[PBEsol on r2SCAN+rVV10 geometries] wurtzite-type AlN(0001) layer contacted on both sides by grounded WSi2(110) electrodes, 8 cation planes thick, tetragonal WSi2 strained to fit the film, abrupt single-domain model, polarized from bottom to top, with one N vacancy in the outermost layer at the top interface, one per 75 Å², neutral cell (remark: not checked against measurements; an electrode reconstructed): vacancy formation energy (relative to N2 at 0 K, uncorrected) = 3.12 eV
[HSE06 on r2SCAN+rVV10 geometries] Al/V co-substituted ZrO2 (monoclinic, P21/c) with cation fractions of 3.12% and 3.12%, respectively, fully relaxed, single Zr30AlVO64 SQS (remark: not checked against measurements): energy relative to the polar Pca21 phase = -61.3 meV per formula unit
[r2SCAN] SiO2 layer on Si(001) (model no. 3), Si dangling bond (backed by three Si, a centre of the Pb family) near the interface, 0.9 Å into the Si from interface 1, total charge 0, reaction: Si-H + H2O → Si-OH + H2 (remark: one path at one site in one model; the reactants have a lower arrangement; only H's modes are counted; not checked against measurements): zero-point correction to the forward barrier (with hydrogen) = -0.160 eV, zero-point correction to the forward barrier (with deuterium) = -0.113 eV, zero-point correction to the reverse barrier (with hydrogen) = -0.022 eV, zero-point correction to the reverse barrier (with deuterium) = -0.016 eV, zero-point correction to the reaction energy (with hydrogen) = -0.138 eV, zero-point correction to the reaction energy (with deuterium) = -0.097 eV
[HSE06] vacancy on the Si site near the Al2O3-on-4H-SiC(0001) interface, 5.9 Å inside 4H-SiC from interface 1, where its Si face (0001) meets Al2O3, site bonded to 4 C (remark: one site in one model; this method missed its lab check): isotropic C-13 hyperfine coupling of the atom with the most spin (charge state -2) = 60.7 MHz
[rev-vdW-DF2//r2SCAN+rVV10] α-cristobalite SiO2(101) with a single-silanol density of 4.9 nm⁻², reaction O-H* + SiCl4 + pyridine → O-SiCl3* + pyridine·HCl (first ligand exchange), simulation cell of area 1.63 nm² (remark: r2SCAN+rVV10 missed its lab check on barriers): activation barrier (from the adsorbed state) = 0.64 eV, transition-state energy (relative to the separated reactants) = -0.68 eV, reverse barrier (from the adsorbed products) = 1.26 eV, overall barrier (largest rise from any state to a later one, desorption included) = 1.17 eV
[HSE06 on r2SCAN geometries] amorphous In-Ga-Zn oxide (In:Ga:Zn = 1:3:2), O atom (bonded to 1 In and 2 Ga; 3.30 Å from the defect) at an O vacancy (charge 0; the missing O was bonded to 2 In and 1 Ga; nearest metals In at 1.3 Å, In at 1.8 Å, Ga at 2.9 Å, Zn at 3.3 Å and Zn at 3.5 Å) (remark: such values missed their lab check; a learned potential made the glass): quadrupole coupling C_Q of ¹⁷O = 5.87 MHz
[RPBE//r2SCAN+rVV10] bare (-111) surface of monoclinic HfO2, reaction AlMe2(OiPr) → AlMe(OiPr)* + Me* (dissociative adsorption), simulation cell of area 1.31 nm² (remark: r2SCAN+rVV10 missed its lab check on barriers; a lower path may exist): activation barrier (from the adsorbed state) = 0.83 eV, transition-state energy (relative to the separated reactants) = -0.64 eV, reverse barrier = 0.24 eV
[RPBE-D3//r2SCAN+rVV10] CF4 adsorbed on Ge(100)-(2×1), with one OH and one H on each dimer, and every OH on the same side of the row, coverage 0.78 per nm², intact (remark: not checked against measurements): adsorption energy (negative if bound) = -0.13 eV
[HSE06 ΔSCF on r2SCAN+rVV10 geometries] pristine Si0.5Ge0.5(100) with buckled dimers in a p(2×2) arrangement, F atom (bonded to Si of the surface) of reacted NF3 (split into FN (on Ge and Si), F (on Si) and F (on Ge)), adsorption density 0.82 nm⁻² (remark: one random arrangement of the alloy; other products may be lower): core-level F 1s binding energy (from the vacuum level of the adsorbate-free surface, calibrated to one measured line) = 690.21 eV
[LAK on r2SCAN geometries] amorphous In-Ga-Zn-O (In:Ga:Zn = 1:3:6), O atom (bonded to 4 Zn; 3.43 Å from the defect) at an O vacancy with one H 2.9 Å away (charge -1; as H on metal; the missing O was bonded to 1 Ga and 3 Zn; the metals nearest to the vacant site are Zn at 1.7 Å, Ga at 1.7 Å, Zn at 1.7 Å, Zn at 2.6 Å and Zn at 2.9 Å) (remark: such values missed their lab check; a learned potential made the glass; metals trap two of the electrons, and in HSE06 such forms are almost never as stable as charge +1; the sign means little, as η is near 1): quadrupole coupling C_Q of ¹⁷O = 1.20 MHz
[r2SCAN+rVV10//rev-vdW-DF2] reaction Ta(N(CH3)2)5(NH2)* → Ta(HN(CH3)2)(N(CH3)2)4(NH)* on N-terminated ε-TaN(10-11) (remark: this method puts whole depositions too far uphill): reaction energy (each species adsorbed separately) = -0.04 eV
[dielectric-dependent r2SCAN hybrid on r2SCAN geometries] SiC in F-43m, Sc on Si's site at the Si core of the 90° Shockley partial, Burgers vector 1/6⟨112⟩, line along ⟨110⟩, glide plane (111), core structure: glide set, with the double-period reconstruction, one defect per 12.3 Å of line (remark: the same calculation in r2SCAN missed its lab check in Si): binding energy to the dislocation (positive if they attract, Fermi level at mid-gap, charge +1 at the core and -1 in the bulk) = 2.41 eV
[PBEsol ΔSCF on r2SCAN+rVV10 geometries] bare TiN(100), Si atom (in Cl3Si; bonded to 3 Cl, and to Ti of the surface) of the adsorbed product of the step SiCl3* → SiCl2* + Cl* (earlier: Si2Cl6 dissociates at its bond to SiCl3; SiCl3 = trichlorosilyl), coverage 0.86 per nm² (remark: not checked against measurements; the program warned about the relaxation's electronic state; the product may have lower forms): core-level Si 2p3/2 binding-energy shift (relative to Si bonded to 3 Cl and Si in gaseous Si2Cl6, after adding the adsorbate-free surface's work function) = -4.35 eV
[r2SCAN] Al0.75Sc0.25N:O in the held-flat layered hexagonal structure, O on 6.25% of anion sites, compensating cation vacancies on 2.08% of cation sites, +1% biaxial strain relative to the wurtzite phase's (0001) plane, one Al35Sc12N45O3 SQS cell (remark: not checked against measurements): energy relative to the wurtzite film = 229.3 meV per formula unit
[HSE06 ΔSCF on r2SCAN+rVV10 geometries] bare anatase TiO2(101), surface Ti atom (bonded to 5 O, and to O of the adsorbate; 0.7 Å below the adsorbate-free surface's top heavy atom) beside intact adsorbed acetone, coverage 0.86 per nm² (remark: less sure for a transition metal in a compound): core-level Ti 2p3/2 binding-energy shift (relative to the substrate's own line) = 0.06 eV
[RPBE ΔSCF on r2SCAN+rVV10 geometries] bare (0001)-oriented cobalt surface, surface Co atom (bonded to 9 Co, and to Ga of the adsorbate; level with the adsorbate-free surface's top heavy atom; one of 2 alike) beside intact adsorbed GaMe3, adsorption density 1.19 nm⁻² (remark: its lab check passed, but had no case like this; at best metastable, as a reacted form is lower; about the mean of a spin-split line): core-level Co 2p3/2 binding-energy shift (relative to the substrate's own line) = -0.14 eV